Calculated properties

[r2SCAN+D3(BJ)-ATM] Al4ScY3O12 (space group No. 6): formation energy per atom = -3.67 eV/atom
[r2SCAN+SOC] AgZrHf (space group No. 123): density of states N(E) averaged over approximately EF ± 0.2 eV = 0.419 states/eV per atom
[BLYP] SnTiZr (space group No. 189) (remark: doubtful: it includes the strain energy of another functional's geometry): formation energy per atom = -0.26 eV/atom
[rVV10] MoMgF6 (space group No. 12): softest optical mode frequency at q = 0 (negative if unstable) = -73.45 cm-1
[DFT-r2SCAN] VHf3S8 (space group No. 10), neutral hafnium vacancy defect (site 3 of 3), 24-atom cell, from the pure elements (remark: doubtful: it includes the strain energy of another functional's geometry): formation energy E_f = 8.29 eV
[r2SCAN+D3(BJ)] ordered HfS1.25Se0.25Te0.5 (space group No. 6): computed band-gap energy = 0.17 eV
[DFT-r2SCAN] AlIrCeH2 (space group No. 194), nitrogen on the hydrogen site, 1 in 12 (remark: doubtful: it includes the strain energy of another functional's geometry): ΔE_sub = -0.70 eV
[r2SCAN+SOC] Pt2Ta (001) (space group No. 71), 12.7 Å film: density of states N(E) averaged over approximately EF ± 0.2 eV = 0.788 states/eV per atom
[HISS] Cr4Ga (space group I4/m), V substituting for Cr, 12.5% V (remark: doubtful: the average over energy may be far from the value at the Fermi level itself, and can even change the other way): density of states N(E) averaged over approximately EF ± 0.4 eV = 0.368 states/eV per atom
[optB88-vdW] Pd3Au2In2Sn (space group R3m), (11-20) surface, 11.1 Å film (remark: doubtful: it includes the strain energy of another functional's geometry): surface energy σ = 0.81 J/m^2
[TASK] W3Mo3Pt2 (space group P4mm), Mn substituting for W (next to 2 Mo, 4 Pt and 6 W), 1 in 12: density of states N(E) averaged over approximately EF ± 0.4 eV = 0.718 states/eV per atom, spin polarization near EF = -2.88 %, total magnetic moment per cell = 3.126 μ_B, maximum spin magnetic moment on a single atom = 3.813 μ_B
[DFT-HSE06] Hf3ZrIn4N8 (space group I4mm) (remark: doubtful: it includes the strain energy of another functional's geometry): formation energy per atom = -0.67 eV/atom
[DFT-PBEsol] γ-AlTi, cadmium on the aluminum site, 1 in 16 (remark: doubtful): ΔE_sub = 0.86 eV
[DFT-r2SCAN] Cu3Rh2CoZr3Si6 (space group No. 22): density of states N(E) averaged over approximately EF ± 0.4 eV = 0.521 states/eV per atom, ΔE_mix vs. I-4m2 ZrRhCuSi2 and I-4m2 ZrCoCuSi2 = 3.028 meV/atom
[DFT-r2SCAN] NiNaAsO4 (space group No. 148): maximum spin magnetic moment on a single atom = 1.689 μ_B
[DFT-PBEsol] BiSr4Te2Br (100) (space group No. 139), 16.4 Å film: conduction band minimum below the vacuum level = 2.71 eV